Simulation summary

According to r2SCAN meta-GGA, CdHg2(310) (I4/mmm, #139) has an E_surf of 0.37 J m-2.
At the r2SCAN meta-GGA level, zinc-blende BP(311) (F-43m, #216) (remark: may be polar) shows an E_surf of 2.20 J m-2.
At the r2SCAN meta-GGA level, AlLiH4(100) (Cmmm, #65) shows an E_surf of 0.14 J m-2.
At the r2SCAN meta-GGA level, ZnTe(100) shows an E_surf of 0.45 J m-2. Measurements on ZnTe (F-43m) find a surface energy of 0.56 J/m² ((110) face, fracture energy, fracture experiments).
According to r2SCAN+rVV10, NaCl-type BiLa(100) has an E_surf of 0.64 J m-2.
At the r2SCAN meta-GGA level, the (331) surface of SrH2 (Fm-3m) shows an E_surf of 0.48 J m-2.
At the r2SCAN meta-GGA level, B3 BeTe(110) shows an E_surf of 0.45 J m-2.
At the r2SCAN meta-GGA level, CdAg3Mg2La3(031) (Amm2, #38) shows an E_surf of 0.94 J m-2.
According to r2SCAN meta-GGA, CdCu2Zr(210) (Fm-3m, #225) has an E_surf of 1.85 J m-2.
According to r2SCAN+rVV10, the (311) surface of rock-salt MnTe (Fm-3m) (remark: perhaps lowered by a distortion) has an E_surf of 0.55 J m-2.
At the r2SCAN meta-GGA level, the (100) surface of HoScO3 (Pnma) shows an E_surf of 1.53 J m-2.
According to DFT (PBEsol), the (10-11) surface of ScCuCd (P-62m) has an E_surf of 1.41 J m-2.